{"formula": "LaY2H6", "sg": "I4/mmm", "xc": "r2SCAN", "bulk modulus K [GPa]": 77}